Computed values

When the mean line of the regular Zr atoms 3 to 5.5 Å from the metal in the orthorhombic Hf0.5Zr0.5O2 in a stack of TiN(111)/orthorhombic Hf0.5Zr0.5O2/TiN(111) stack with 5.6 additional O atoms per nm² is calculated with PBEsol on r2SCAN geometries (remark: one small model of the interface; the oxide has a head-to-head domain wall), the standard deviation of per-atom Zr 3d shifts in the initial-state approximation is 0.15 eV.
When a C atom (in a molecule with no bond to the surface; bonded to O and 2 C; one of 2 alike) of intact adsorbed acetylacetone (enol) on amorphous SiO2 with 4.1 OH per nm² (coverage 0.69 per nm²) is calculated with HSE06 ΔSCF on r2SCAN+rVV10 geometries (remark: not checked against measurements; one small patch, and a learned potential made the glass; the surface is metastable, as it has a lower form), the C 1s CLS (ref. C in gas-phase acacH, bonded to O and 2 C, heavy-neighbour distances 1.25, 1.43 and 1.50 Å) is 0.07 eV.
When a surface Co atom (bonded to 7 Si, and to Mo of the adsorbate; 0.6 Å below the adsorbate-free surface's top heavy atom) beside reacted Mo(CO)6 (split into C5MoO5 (on Co and Si) and CO (on Co)) on clean CoSi2(111) surface with Si–Co–Si trilayer termination (coverage 0.91 per nm²) is calculated with r2SCAN on r2SCAN+rVV10 geometries (remark: other products may be lower), the Bader atomic charge q(Co) in the electronic ground state is -1.24 e and the Bader charge on Co in the core-hole state, including the charge of the hole is -0.91 e.
When the gas-phase reaction AlCl2(NEtMe) → AlHCl2 + MeN=CHMe is calculated with transition-state theory on r2SCAN-D4//PBE0-D3(BJ) (remark: not checked against measurements; the saddle lies below the separated products), the lg(k∞/s⁻¹) at T = 200 °C is -1.2, the lg(k∞/s⁻¹) at T = 300 °C is 1.3 and the lg(k∞/s⁻¹) at T = 400 °C is 3.0.
When an O atom (neighbours In at 2.03 Å (which has 6 O), In at 2.07 Å (6 O), In at 2.14 Å (6 O)) in amorphous In-Ga oxide (In:Ga = 1:1) (defect-free, quenched sample 3, 1 eV broadening, energy scale calibrated to ZnO's measured peak) is calculated with LAK with a full core hole on r2SCAN geometries (remark: such values missed their lab check; a learned potential made the glass), the O K-edge absorption threshold (taken at a cross-section of 0.25 Mb) is 531.51 eV, the intensity-weighted mean energy of the O K-edge absorption (528–548 eV) is 537.97 eV, the O K-edge XAS peak position (1st of 2 peaks) is 533.8 eV and the photon energy of O K-edge absorption peak 2 of 2 is 538.6 eV.
We ran r2SCAN meta-GGA on H interstitial near the amorphous Al2O3/amorphous InGaZnO4 interface (0.5 Å into the amorphous InGaZnO4 from interface 1, bonded to 1 O at charge +1, bonded to 1 Ga + 1 Zn at charge -1, Fermi level at the VBM of amorphous InGaZnO4, against H2 molecules) (remark: one site in one model; not checked against measurements) and found that its defect formation energy in charge state +1 is -2.78 eV, its defect formation energy in charge state 0 is 2.24 eV and its defect formation energy in charge state -1 is 3.17 eV.
We ran harmonic transition-state theory on RPBE//rev-vdW-DF2 on cyclo[C(C(CH2)2)CH(O)CHC(C)CHCH]* → cyclo[C(C(CH)(CH2))CH(O)CHC(C)CHCH]* + H* on Ru(0001) and found that its log10 k_fwd (s⁻¹) at 200 °C is 4.1, its log10 k_fwd (s⁻¹) at 300 °C is 5.8, its log10 k_fwd (s⁻¹) at 400 °C is 6.9 and its log10 of the site-normalized backward rate constant in s⁻¹ at unit coverages, 300 °C is 6.8.
When an isolated slab with 8 metal-atom layers built from bulk P42/nmc Hf0.5Zr0.5O2 in the (100) orientation (indexed on a 3.6 × 3.6 × 5.2 Å cell, Hf and Zr in alternate planes, with 3 × (O replaced by NH) on each face per 37 Å² cell) is calculated with LDA on r2SCAN+rVV10 geometries (remark: not checked against measurements), the parent bulk phase energy with the monoclinic (P21/c) bulk set to zero is 84.5 meV per cation.
We ran GGA-PBEsol on wurtzite Al0.75Sc0.25N with substitutional Mg (2.08% of cations) and substitutional O (2.08% of anions) (stress-free, one quasi-random Al35Sc12MgN47O cell, uniform polarization reversal through the layered hexagonal structure) and found that its half the switched polarization along c is 114.9 μC cm⁻².
When the etch step *WO2 + *Cl → WO2Cl(g) (the W is an adatom, and takes Cl from the terrace) on W(110) with 5.3×10¹⁴ Cl/cm² on its terrace (1.13 nm² cell) is calculated with rev-vdW-DF2//r2SCAN+rVV10 (remark: not checked against measurements; the open-shell product is less sure), the energy change of reaction through to fully separated products is 5.08 eV, the ΔE_des of the gaseous product is 4.83 eV and the product desorption energy from the most stable adsorption geometry found is 5.18 eV.
We ran harmonic transition-state theory on optB88-vdW//rev-vdW-DF2 on the dissociation of adsorbed CH3CH2C into adsorbed CH3CHC and adsorbed H on the Si-terminated (021) surface of C49-TiSi2 (indexed with a < c < b) (remark: the same calculation in rev-vdW-DF2 missed its lab check on barriers) and found that its log10 k_fwd (s⁻¹) at 200 °C is 2.2, its log10 k_fwd (s⁻¹) at 300 °C is 4.0, its log10 k_fwd (s⁻¹) at 400 °C is 5.2 and its log10 of the site-normalized backward rate constant in s⁻¹ at unit coverages, 300 °C is 6.2.
We ran B2GP-PLYP-D3(BJ)//ωB97X-D3(BJ) on the gas-phase dissociative electron attachment e⁻ + GeCl4(PMe3) → GeCl4⁻ + PMe3 (remark: not checked against measurements) and found that its E_th (thermochemical, 0 K) is -1.37 eV.
We ran B3LYP-D4/C-PCM on the transition state in the aqueous oxidation of the Ge-H bond of GeH3-H by H2O2 (3 further explicit waters, etchant at 1 mol/L, one-step oxidation; at this point: Ge-O forms, H-O forms, Ge-H breaks, O-O breaks and 4 H transfers) and found that its length of the Ge–H bond to the leaving group is 1.682 Å, its imaginary frequency magnitude is 842 cm-1, its forming Ge–O bond distance is 2.917 Å and its angle between the forming bond and the leaving-group bond is 9 deg.
When the aqueous cleavage of the Ge-H bond of Ge(GeH3)2(OH)-H (a cluster model of germanium) by HF2⁻ (3 further explicit waters, etchant at 1 mol/L, associative path) is calculated with r2SCAN-D4/SMD//B3LYP-D4 (remark: this method missed its lab check; ωB97M-V's barriers for Ge and SiGe are far above those from measured etch rates), the free energy of activation ΔG_act (25 °C, max. rise from reactants or any prior minimum) is 99.2 kJ/mol and the log10(k_Eyring/s⁻¹) per bond at 25 °C with 1 mol/L etchant is -4.6.
We ran r2SCAN meta-GGA on Zn migration by the vacancy mechanism in MnP-type NiSi (space group Pnma) (path: the lowest for long-range travel along one line, on Ni's site, paired with a vacancy of Ni) (remark: a rival form or path lies close; not checked against measurements) and found that its lowest eigenvalue of the saddle-point elastic dipole tensor relative to the orientation-averaged ground state (positive for lattice expansion) is 3.0 eV, its ΔP_2 (ΔP_1 ≤ ΔP_2 ≤ ΔP_3), principal values of the saddle-point elastic dipole minus the orientation-averaged ground-state dipole, positive = expansive is 4.9 eV and its maximum eigenvalue of the elastic dipole difference P_saddle − ⟨P_gs⟩, with ⟨ ⟩ the average over orientations (positive = expansive) is 17.7 eV.
When the reaction MoCl5 → MoCl4* + Cl* at a full inhibitor layer of 1-octanethiol (bound by OctSH → C8H17S* + ½ H2; 5.9 per nm²) on bare Mo(110) (1.54 nm² cell, gas at 10 Pa) is calculated with transition-state theory on rev-vdW-DF2//r2SCAN+rVV10 (remark: not checked against measurements; from a constrained structure, not a true saddle; the adsorbed precursor is ionized, so this holds only at about one per cell; the final products' energy is unknown; the top may be a constrained point on the way into the layer; with estimated vibrations), the lg(r_net / s⁻¹) per site, competing pathways excluded, T = 250 °C is -28.6, the lg(r_net / s⁻¹) per site, competing pathways excluded, T = 400 °C is -22.4 and the lg(r_net / s⁻¹) per site, competing pathways excluded, T = 550 °C is -18.5.
We ran ωB97M-V//ωB97X-D3(BJ) on the vapor-phase elimination of atomic F from CHF2CN to give CHFCN (parent molecule: difluoroacetonitrile) (remark: not checked against measurements) and found that its 0 K bond dissociation energy is 4.54 eV.
When the reaction HCOOH → O2CH* + H* (by O-H scission) on amorphous Al2O3 with 7.2 OH/nm² (1.11 nm² cell) is calculated with optB88-vdW//r2SCAN+rVV10 (remark: not checked against measurements; one patch of a glass that a learned potential made; the slab has a lower form), the energy of the adsorbed products relative to the separated reactants, with surface annealing is -1.46 eV.
When the band of the Si-Ge stretch of GeH3 bonded to Si (mixed with the motion of the slab's own bonds; one mode per cell) at the reacting site after the step GeH4(g) → GeH3* + H* (at the two atoms of one dimer (bare Si and bare Si)) on clean Si0.5Ge0.5(001)-2×1 (2.5 nm² cell) is calculated with GGA-PBEsol (remark: not checked against measurements; the product may have lower forms), the I_IR per cell (E ⊥ surface) is 0.2 km/mol.
We ran r2SCAN ΔSCF on a Zn atom (neighbours O at 1.94, 2.06 and 2.08 Å; H at 1.63 Å; nearest metal In at 3.13 Å; 1.63 Å from the defect) at interstitial H (charge -1; as H on metal; nearest metals Zn at 1.6 Å, In at 1.9 Å, In at 2.4 Å, In at 3.1 Å and In at 3.2 Å) in amorphous phase of In-Ga-Zn-O with 4:2:3 cation stoichiometry (remark: not checked against measurements; a learned potential made the glass; usually not the lowest form at this charge; includes a lasting rearrangement of the glass; without the cell's charged background, about 0.2 eV higher per unit of positive charge) and found that its Zn 2p BE shift vs. mean Zn BE of the defect-free film is 0.05 eV.
We ran transition-state theory on optB88-vdW//r2SCAN+rVV10 on the reaction RuCp2 → C10H9Ru* + H* (by C-H scission; RuCp2 = bis(cyclopentadienyl)ruthenium) on clean Pt(111) surface (1.07 nm² cell, gas at 10 Pa) (remark: r2SCAN+rVV10 missed its lab check on sticking probabilities; a higher saddle may lie on the way; crowded by its periodic images; its electronic state is in doubt; the adsorbed molecule has a nearly broken bond; with estimated vibrations) and found that its Arrhenius activation energy of the surface reaction starting from the adsorbed state at 250 °C is 0.97 eV and its lg(k/s⁻¹) for the reaction starting from the adsorbed state, 250 °C is 4.3.
When a free-standing 1.09 nm thick (110) film of Ir (space group Fm-3m) (8 atomic layers, with 9.5 H atoms/nm² adsorbed in an ordered layer on the top face, 300 K, current along [001]) is calculated with PBEsol on rescaled r2SCAN geometries (remark: not checked against measurements), the ballistic conductance per width G/W at -0.2 eV relative to the Fermi level is 14.1 G₀/nm, the ballistic conductance per width G/W at -0.1 eV relative to the Fermi level is 16.1 G₀/nm, the ballistic conductance per width G/W at +0.1 eV relative to the Fermi level is 13.2 G₀/nm and the ballistic conductance per width G/W at +0.2 eV relative to the Fermi level is 15.0 G₀/nm.
We ran HSE06 hybrid DFT on an oxygen vacancy in a stack of a-Al2O3 between two TiN(001) electrodes (3.8 Å from the electrode's outer plane at interface 1, in the amorphous Al2O3, at a site bonded to 3 Al, 8.6×10¹³ per cm²) (remark: one site in one model; unstable Bader basins) and found that its Bader charge transfer from defect to electrode, in electrons gained by the electrode is 0.01.
We ran ωB97M-V//ωB97X-D3(BJ) on gaseous TiH2 (name: titanium dihydride) (remark: not checked against measurements; a ground state's spin is unsure) and found that its EA_ad is 0.54 eV.